First-principles data

titanium vanadium arsenide TiVAs2 (P21/m, monoclinic), (001) slab / DFT-PBEsol / surface energy: 1.55 J/m2
barium zinc selenide Ba2Zn3Se5 (Cm, monoclinic) / the learned potential PET-MAD, at its own relaxed structure and not DFT's / volume in a learned potential, at its own relaxed structure: 26.90 Å³ per atom / formation energy in a learned potential, at its own relaxed structures: -1.417 eV per atom / energy above rivals in a learned potential, at its own relaxed structures: 80 meV per atom
intermetallic ScTiMn4 (R3m, rhombohedral), double counting: fixed, bands: pbesol, kelvin: 600 / PBEsol+DMFT at 600 K with a fixed double counting / magnetic ions' share of the states at the poorer edge of the gap by DMFT, taken as 0 if there is no gap or a wide band sets it: 0.00 %
intermetallic MnGa (Pmma, orthorhombic) / DFT-r2SCAN / formation energy: -0.18 eV/atom
titanium cobalt zinc antimonide TiCoZnSb2 (Pm, monoclinic) / r²SCAN+rVV10 / volume: 19.9 Å³/atom
intermetallic TiMoPt2 (P21/m, monoclinic) / DFT-r2SCAN / formation energy: -0.71 eV/atom
yttrium nickel carbide YNi2C2 (Cmcm, orthorhombic) / DFT-r2SCAN / density: 6.81 g/cm³ / energy above competing phases: 95 meV/atom / cohesive energy: 6.00 eV/atom / states at Fermi level: 0.44 per eV per atom
lithium chromium nitride Li7CrN4 (P-43m, cubic) / DFT-r2SCAN / formation energy: -0.69 eV/atom
intermetallic Sc2ZrRu (P4/mmm, tetragonal) / DFT-r2SCAN / magnetic moment: 0.00 μB/atom
intermetallic CaCu4Sn (F-43m, cubic) / DFT-r2SCAN / volume: 15.4 Å³/atom
thorium vanadium oxide ThVO4 (I41/amd, tetragonal), (310) slab / DFT-r2SCAN / surface energy: 0.88 J/m2
Ag2SiO3(O2) (C2/m) / DFT-r2SCAN / formation energy: -1.13 eV/atom
Cs2MgTe2 (P42/mcm) / DFT-HSE06 / computed least direct gap: 2.99 eV
cadmium tin arsenide Cd2SnAs2 (P-3m1, trigonal) / r²SCAN+rVV10 / volume: 24.1 Å³/atom
iron titanium oxide Fe11Ti4O24 (Cc, monoclinic) / r²SCAN+U / magnetic moment: 0.87 μB/atom
CsPbAsSe3 (P213, cubic) / DFT-HSE06 / computed least direct gap: 1.82 eV / computed band gap with spin-orbit coupling: 1.44 eV
AgFeO(SeO3) (P21/c, monoclinic) / r²SCAN+U+rVV10 / largest atomic moment: 3.90 μB / magnetisation: 0.00 T / lead of parallel spins over the best other order: -97 meV per magnetic atom
ScP3N6 (P-1, triclinic), ISPIN = 1 / r²SCAN+rVV10 / formation energy: -0.93 eV/atom
tetragonal FeSe / r²SCAN+rVV10 / computed band gap: 0.62 eV
tin selenide SnSe7 (P2, monoclinic) / r²SCAN+rVV10 / computed band gap: 0.11 eV
silver copper oxide AgCu2O4 (I41/a, tetragonal), double counting: following, bands: r2scan, kelvin: 600 / r²SCAN+DMFT at 600 K with no U on the anions / magnetic ions' share of the states at the poorer edge of the gap by DMFT, taken as 0 if there is no gap or a wide band sets it: 0.00 %
zinc nickel rhodium oxide ZnNiRhO4 (Imma, orthorhombic) / r²SCAN+U / density: 6.50 g/cm³ / energy above competing phases: 6 meV/atom / states at Fermi level: 0.37 per eV per atom
Sr2In3N2 (Immm) / DFT-r2SCAN / magnetic moment: 0.00 μB/atom
ZrNbO3N (P21) / DFT-r2SCAN / density: 6.01 g/cm³ / energy above competing phases: 54 meV/atom / cohesive energy: 7.05 eV/atom
scandium palladium germanide Sc2PdGe (P21/m, monoclinic), (012) slab / DFT-r2SCAN / work function: 4.14 eV
yttrium platinum germanide YPtGe (Pmmn, orthorhombic) / DFT-r2SCAN / density: 10.18 g/cm³ / energy above competing phases: -87 meV/atom / cohesive energy: 5.80 eV/atom / states at Fermi level: 0.28 per eV per atom
strontium copper iridium oxide Sr2Cu2IrO5 (Cmce, orthorhombic) / DFT-r2SCAN / volume: 12.9 Å³/atom
Bi6IrO12 (R-3) / DFT-r2SCAN / largest atomic moment: 1.01 μB / magnetisation: 0.00 T / lead of parallel spins over the best other order: -83 meV per magnetic atom
intermetallic Co2Ni3In (P21/m, monoclinic) / DFT-r2SCAN / formation energy: -0.05 eV/atom
yttrium copper carbide Y2CuC (C2/m, monoclinic), ISPIN = 1 / DFT-r2SCAN / volume: 19.8 Å³/atom
SnVO3F (C2/m) / r²SCAN+rVV10 / density: 6.13 g/cm³ / energy above competing phases: 189 meV/atom / cohesive energy: 5.27 eV/atom
KBiMgIrO6 (R3), (0001) surface / DFT-r2SCAN (remark: may be polar) / surface energy: 0.85 J/m2